1. PtPbAsO6 (P312, no. 149), neutral Cu interstitial defect, 27-atom host supercell, chemical potentials taken from the elemental phases: r2SCAN+rVV10 ΔE_f 0.02 eV
2. CaPdAuAg(100) (I-4m2, no. 119), d_slab = 4.2 Å: PBEsol surface energy 0.97 J/m2